Computed values

Compound, Space group, Case, Method, Result
Se5 Ta1 Te3 W3, P3m1, -, hybrid DFT (HSE06), mean density of states in a window of roughly ±0.4 eV centred on E_F 0.192 states/eV per atom
Au1 Ni4 Sc1, F-43m, "neutral antisite Au on the Ni sublattice, 24-atom cell, from the pure elements", DFT (r2SCAN), defect formation enthalpy ΔH_f 0.23 eV
As1 Hf2, P-62m, -, DFT (r2SCAN), mean density of states in a window of roughly ±0.2 eV centred on E_F 0.736 states/eV per atom
Hf3 S3 Se2 Te1, R3, "two-dimensional (2D) nanosheet, 2 layers", HSE06+D3, cleavage energy 0.25 J/m^2